formula & space group & case & theory & remark & result \\
\hline
subsurface interstitial O under the Co/Si-terminated CoSi2(110) surface & - & 1.2 O atoms/nm², most stable site up to 2.15 Å deep & rev-vdW-DF2 & this method missed its lab check on pure metals & absorption energy (O referenced to gas-phase H$_{2}$O − H$_{2}$, negative = exothermic) 1.30 eV; E − E(O on surface) 2.54 eV \\
amorphous In-Ga-Zn oxide (In:Ga:Zn = 4:2:3) & - & O atom (bonded to 2 In and 1 Ga; 2.96 Å from the defect) at an O vacancy with one H 2.7 Å away (charge -1; as H on metal; the missing O was bonded to 1 In, 1 Ga and 1 Zn; the metals nearest to the vacant site are Zn at 1.8 Å, In at 1.8 Å, In at 2.8 Å, In at 2.9 Å and Ga at 3.1 Å) & DFT (r2SCAN) & not checked against measurements; a learned potential made the glass; metals trap two of the electrons, and in HSE06 such forms are almost never as stable as charge +1; without the cell's charged background, about 0.2 eV higher per unit of positive charge; with the core hole its sign may differ & O 1s binding energy shift without final-state effects, relative to the O average in the defect-free film 0.02 eV; change in the atom's initial-state O 1s binding energy on introducing the defect -0.04 eV \\
low-cristobalite SiO$_{2}$(101) (single-silanol coverage: 4.9 nm⁻²) & - & band of the symmetric C-H stretch of CH3 bonded to C (one mode per cell) at the reacting site before the step O-Ru(EtCp)* + N2H4 → O-Ru(NHNH2)* + EtCpH (earlier: Ru(EtCp)(dmpd) binds at O-H and loses dmpd as Hdmpd; dmpd = 2,4-dimethylpentadienyl), computational cell 1.6 nm² in area & r²SCAN+rVV10 & such values missed their lab check in r2SCAN+rVV10 & harmonic vibrational frequency 3022 1/cm; ν$_{anh}$ (Morse estimate) 2894 1/cm; harmonic frequency ω of the deuterated analog (D for H) 2172 1/cm \\
free-standing 2H-phase WTe$_{2}$ monolayer with one Te atom replaced by OH & - & - & dielectric-dependent range-separated hybrid r²SCAN & the same atoms are lower as another defect; such values missed their lab check & charge-state transition level (+1/0) referenced to the VBM 0.87 eV; charge-state transition level (+1/0) under the CBM 1.03 eV; (+1/0) charge transition level relative to the vacuum level -4.33 eV; charge-state transition level (0/-1) referenced to the VBM 1.69 eV; charge-state transition level (0/-1) under the CBM 0.21 eV; (0/-1) charge transition level relative to the vacuum level -3.51 eV \\
monoclinic hafnia & - & Ba-Ta pair ($\mathrm{Ba_{Hf}}$–$\mathrm{Ta_{Hf}}$), spin state with total moment 0 μB for defect charge -1 and 1 μB for defect charge -2 & HISS & this method missed its lab check & charge-state transition level (-1/-2) referenced to the VBM 5.56 eV; charge-state transition level (-1/-2) under the CBM 1.02 eV \\
clean Cu(111) & - & O atom (bonded to P, and to Cu of the surface) of intact adsorbed BuPO3H2, adsorbed at an areal density of 0.67/nm² & PBEsol ΔSCF on r²SCAN+rVV10 geometries & its lab check passed, but had no case like this & O 1s BE (vs. E$_{F}$, one-point calibration to experiment) 531.34 eV \\
Al4Ca & I4/mmm & rearranged defect that began as N on Al's site, begun on the 4d Al site & DFT (r2SCAN) & a host atom left its site as it relaxed & relaxation volume in a 180-site supercell -16.3 Å³; shortest defect–Al distance 1.88 Å; off-site displacement of N from its initial lattice site 1.46 Å \\
reaction Ni(CH2CHCH2)(Cp)* → Ni(CH2CHCH)(Cp)* + H* on Ni-terminated δ-Ni2Si(100) (axes b < a < c) precovered with 4.8 I per nm² & - & slab area 1.05 × 10⁻¹⁴ cm² per cell & harmonic transition-state theory on RPBE//rev-vdW-DF2 & the barrier may be too high, as the path starts above the reactants' lowest state; the layer rearranges into a higher form than its reference, and a lower one may exist; may be too fast, as any rise to the separated fragments isn't counted; the reactant is unbound in this method, so this means little & log10 of the forward rate constant in s⁻¹ at 200 °C -7.4; log10 of the forward rate constant in s⁻¹ at 300 °C -4.0; log10 of the forward rate constant in s⁻¹ at 400 °C -1.5 \\
gas-phase dissociative electron attachment e⁻ + LaCl2(OEt) → LaCl(OEt)⁻ + Cl & - & - & B2GP-PLYP-D3(BJ)//ωB97X-D3(BJ) & not checked against measurements & 0 K thermochemical limit for the reaction 4.34 eV \\
polar orthorhombic (Pca21) ZrO2 with La on 6.25% of the cation sites and Cl on 3.12% of the anion sites & - & stress-free, one quasi-random Zr30La2O62Cl2 cell, uniform polarization reversal with oxygen crossing the cation planes, through Pbcm & DFT (r2SCAN) & the same calculation in r2SCAN+rVV10 missed its lab check; real films switch at far lower fields & intrinsic coercive field from max. dE/dP along the path, forward switching 13.2 MV/cm; backward intrinsic coercive field (maximum-slope estimate from the switching path) 11.6 MV/cm \\
gas-phase dissociative ionization e⁻ + NiCl2(tmeda) → NiCl2 + tmeda⁺ + 2 e⁻ & - & tmeda: tetramethylethylenediamine & r²SCAN-D4//ωB97X-D3(BJ) & not checked against measurements & 0 K thermochemical limit for the reaction 8.92 eV \\
bilayer of GaSe-type Ga2SeTe (Te-Ga-Ga-Se from the bottom) on ZrSe2 in AbC AbbA stacking & - & site order bottom to top, uppercase = anion, coherently strained layers & HSE06 on r²SCAN+rVV10 geometries & not checked against measurements & valence band maximum at the Γ point with respect to the top-surface vacuum level -5.661 eV; fraction of the VBM probability density in layer 1 from the bottom 0.00 %; fraction of the VBM probability density in layer 2 from the bottom 100 %; M-point conduction-band minimum (CBM) measured from the upper-surface vacuum level -5.195 eV; CBM weight on layer 1 from the bottom 99 %; CBM weight on layer 2 from the bottom 1 % \\